First-principles data

r²SCAN on HSE06 geometries run on wurtzite gallium mononitride [No. 186], vacancy on the nitrogen sublattice paired with a cadmium-for-gallium substitution, charge +1, spin 1/2, about Cs symmetry, nucleus: Ga with 4 N at 1.93 to 1.99 Å, 6.23 Å from the atom with the most spin, mean of 2 alike (remark: this charge is never the stable one; rough, as it's sensitive to the k-mesh; the isotropic part lacks core polarization; in a test radical the isotropic part was over 25% off the all-electron value) finished: ⁶⁹Ga isotropic hyperfine coupling = 24.8 MHz, axial hyperfine coupling constant b of ⁶⁹Ga (with A∥ = a + 2b) = 1.60 MHz